Computed values

* SnInCu in P4mm, at a pressure of 4 GPa: GGA-PBEsol cell volume per atom 19 Å3/atom